Simulation summary

ordered Ti0.75Zr0.25 (Pmm2, No. 25); HSE06; density of states N(E) averaged over approximately E_F ± 0.2 eV: 0.607 states/eV per atom; mean Fermi speed: 4.111 10⁵ m/s
Ga2CaSe2Te2 (C2, No. 5); LDA; conduction-band effective mass: 0.25 m_0
Sr3Ra3S2O4 (P-1, No. 2); LDA (remark: doubtful: it includes the strain energy of another functional's geometry); ΔE_mix vs. R-3m RaSrS2 and R-3m RaSrO2: 104.9 meV per atom
intermetallic Zr2Ni2Sn (Cmmm, No. 65), +1.5% (010) biaxial strain, out-of-plane dimension fixed; SevenNet-l3i5 (machine-learned potential); frequency of the lowest Γ-point optical mode (negative values denote imaginary frequencies): 57.87 cm⁻¹
strontium bismuth silver selenide (SrBiAgSe3) (Cmcm, No. 63); r²SCAN; conduction-band effective mass: 0.30 m_0
intermetallic Pd3Bi (Pmmn, No. 59); r²SCAN; density of states N(E) averaged over approximately E_F ± 0.2 eV: 0.482 states/eV per atom
gallium aluminum nitride (Ga4Al3N7) (R3m, No. 160); HISS; V/N: 9 Å³/atom
Al4Ga3InCa2Ba2 (I4mm, No. 107); PET-OMat-S (machine-learned potential); elastic constant C44: 17.49 GPa; ν_VRH: 0.229; longitudinal wave velocity of the polycrystalline aggregate: 3.700 km/s; isotropic aggregate V_S: 2.194 km/s; Debye temperature from elastic wave velocities: 240.9 K
NaCdPO4 (sodium cadmium orthophosphate) (I-4, No. 82), +1.5% biaxial strain parallel to (100); r²SCAN; lattice parameter c: 7.739 Å; ρ: 3.501 g/cc; nearest-neighbor distance averaged over all atoms: 1.744 Å; shortest Na nearest-neighbour distance: 2.297 Å; longest Na bond length in the first coordination shell: 2.312 Å; out-of-plane strain normal to (100): -1.652 %
intermetallic NbFe4Au (F-43m, No. 216), lattice fixed to that of ZrFe4Au; HISS; magnetization M: 1.7 μ_B/atom
Pd3Ir3Ge2Si (P-6, No. 174); PBEsol; theoretical energy band gap: 0.0 eV
Sc2ZrO (P63/mmc); PBEsol (remark: without LO-TO splitting); maximum zone-center phonon frequency (no LO-TO splitting): 400 cm⁻¹
zirconium titanium vanadium germanide (Zr3TiV4Ge4) (I4mm, No. 107); PBEsol; incompressibility: 161 GPa
platinum iridium germanide (Pt2IrGe) (Fmmm, No. 69); PET-OMat-S (machine-learned potential); V/N: 15 Å³/atom
Zr3S2Se4 (R3, No. 146), [0001] axis strained uniaxially by -2%; GFN1-xTB (tight binding) (remark: doubtful: it relaxed to a cell whose proportions differ from the given one's by over 8%); V/N: 23 Å³/atom
Hf2ZrS4Se2 (Cm); r2SCAN+D3(BJ); theoretical energy band gap: 1.1 eV
VRu2Zn (P4/mmm), at 16 GPa; r2SCAN+SOC; V/N: 13 Å³/atom
Mg3Pd4Al2 (P-3m1); HSE06; theoretical energy band gap: 0.0 eV
intermetallic Ti4Ru3Cu (Pmmm, No. 47); optB88-vdW; density of states N(E) averaged over approximately E_F ± 0.2 eV: 0.625 states/eV per atom
Zn4BeSeTe4 (Imm2, No. 44); r²SCAN; theoretical energy band gap: 1.9 eV
Sr3CaN2F2 (R-3m); r2SCAN+D3(BJ)-ATM; theoretical energy band gap: 1.8 eV
intermetallic Ti2WPd (P4/mmm, No. 123); r²SCAN; phonon-limited in-plane resistivity ρ_ab at room temperature: 15.11 micro-ohm cm; c-axis resistivity due to electron-phonon scattering at room temperature: 28.30 micro-ohm cm; electron-phonon mass enhancement parameter λ: 0.386; electron mean free path λ (300 K): 7.445 nm
In2BAl2N5 (R3m, No. 160); HSE06; theoretical energy band gap: 1.9 eV
Ag2BaGeSSe3 (P1, No. 1), +2% [100] uniaxial strain, lateral dimensions fixed; HSE06; nearest-neighbor distance averaged over all atoms: 2.507 Å; shortest S nearest-neighbour distance: 2.230 Å; longest S bond length in the first coordination shell: 2.864 Å